Computed values

HSE06 predicts that an interstitial Mo atom (Mo_i) in monoclinic HfO2 (net spin moment: 0 μB for charge 0, 1 μB for charge -1, metastable defect configuration for charge 0) (remark: a lower electronic state was found; the carrier changes its orbital on the way; such barriers missed their lab check, and real ones can be far lower) has a Marcus capture barrier (electron capture at charge 0) of 0.01 eV. DD-r2SCAN gives B on Ga's site next to a vacancy of Ga in wurtzite GaN (P63mc) (net spin 2 μB at charge +1 and 3 μB at charge 0) (remark: the same atoms are lower as another defect; may be a broken-symmetry spin state; the spin is unsure; other motions may carry the capture; such barriers missed their lab check, and real ones can be far lower) a Marcus capture barrier (electron capture at charge +1) of 2.08 eV. HSE06 predicts that the In–vacancy pair (In_Si–v_Si) in Si (net magnetization 1 μB (q = 0), 2 μB (q = -1)) (remark: it has rearranged away from the named sites; the spin is unsure; other motions may carry the capture; such barriers missed their lab check, and real ones can be far lower) has a Marcus capture barrier (hole capture at charge -1) of 2.25 eV. HSE06 gives a missing Si atom (v_Si) in quartz (SiO2) (P3221, no. 154) (net spin moment: 0 μB for charge 0, 1 μB for charge -1, metastable defect configuration for charge 0) (remark: may be a broken-symmetry spin state; one charge is never the lowest (negative U); other motions may carry the capture; one vibration describes it poorly; such barriers missed their lab check, and real ones can be far lower) a Marcus capture barrier (electron capture at charge 0) of 1.10 eV. DD-r2SCAN gives a Mg–vacancy defect pair (Mg_Si–v_C) in 4H-SiC (hexagonal C site plus cubic (k) Si site, M(q = 0) = 0 μ_B, M(q = -1) = 1 μ_B) (remark: such barriers missed their lab check, and real ones can be far lower) a Marcus capture barrier (electron capture at charge 0) of 0.25 eV and a Marcus capture barrier (hole capture at charge -1) of 1.87 eV. HSE06 predicts that an interstitial Rh atom (Rh_i) in beta-Si3N4 (net magnetization 1 μB (q = 0), 0 μB (q = -1)) (remark: other motions may carry the capture; the carrier changes its orbital on the way; such barriers missed their lab check, and real ones can be far lower) has a Marcus capture barrier (hole capture at charge -1) of 1.64 eV.